Q: What does PBEsol on HSE06 geometries give for Mg on Zr's site next to Si on Zr's site in monoclinic ZrO2 (P21/c) (charge -1, spin 1/2, about C1 symmetry, nucleus: O with 3 Zr at 2.06 to 2.18 Å, 2.51 Å from the atom with the most spin) (remark: this charge is never the stable one)?
A: The a_iso(¹⁷O) is -12.4 MHz, the ¹⁷O anisotropic hfi parameter (A∥ − a)/2 is -20.8 MHz and the atomic spin population (Voronoi partitioning) is 0.134 electrons.

Task: estimate the DD-PBE0 on HSE06 geometries result for the Mg–Ta complex (MgHf–TaHf) in monoclinic HfO2 (No. 14) (charge 0, spin 1/2, about C1 symmetry, nucleus: O with 2 Hf at 1.99 to 2.06 Å and 1 Mg at 2.01 Å, 2.77 Å from the atom with the most spin) (remark: this charge is never the stable one).
Answer: a_iso(¹⁷O) -5.30 MHz, ¹⁷O anisotropic hfi parameter (A∥ − a)/2 -4.60 MHz, electric quadrupole interaction constant eQV_zz/h of O-17 0.76 MHz and atomic spin population (Voronoi partitioning) 0.025 electrons

Q: What does PBEsol on HSE06 geometries give for Al-site Os (OsAl) in corundum (Al2O3) (charge 0, spin 1/2, about C3 symmetry, nucleus: O with 3 Al at 1.84 to 2.03 Å and 1 Os at 2.04 Å, 2.04 Å from the atom with the most spin, mean of 3 alike)?
A: The a_iso(¹⁷O) is -1.87 MHz, the ¹⁷O anisotropic hfi parameter (A∥ − a)/2 is -4.85 MHz, the electric quadrupole interaction constant eQV_zz/h of O-17 is 2.97 MHz and the atomic spin population (Voronoi partitioning) is 0.033 electrons.

Task: estimate the HSE06 result for Ga-site Nb (NbGa) in beta-Ga2O3 (charge +1, spin 1/2, on the Ga site with 6 O at a mean 2.00 Å, about Cs symmetry, nucleus: O with 2 Ga at 1.85 to 1.97 Å and 1 Nb at 2.00 Å, 2.0 Å from the atom with the most spin, mean of 2 alike).
Answer: a_iso(¹⁷O) 4.42 MHz, ¹⁷O anisotropic hfi parameter (A∥ − a)/2 -4.65 MHz, electric quadrupole interaction constant eQV_zz/h of O-17 -3.10 MHz, η 0.87, atomic spin population (Voronoi partitioning) 0.042 electrons and N_s↑ − N_s↓ in the atom's PAW sphere -0.001 electrons

Q: What does DD-PBE0 on HSE06 geometries give for the C–La complex (CO–LaZr) in ordered Hf0.5Zr0.5O2 (No. 7) (polar orthorhombic phase, Hf and Zr in alternate (001) planes, charge 0, spin 1/2, on the O site with 1 Hf and 2 Zr at a mean 2.11 Å, about C1 symmetry, nucleus: O with 1 C at 1.44 Å, 2 Hf at 2.28 to 2.37 Å and 2 Zr at 2.37 to 2.38 Å, 1.44 Å from the atom with the most spin)?
A: The a_iso(¹⁷O) is -9.38 MHz, the ¹⁷O anisotropic hfi parameter (A∥ − a)/2 is -15.3 MHz, the electric quadrupole interaction constant eQV_zz/h of O-17 is -6.89 MHz and the atomic spin population (Voronoi partitioning) is 0.094 electrons.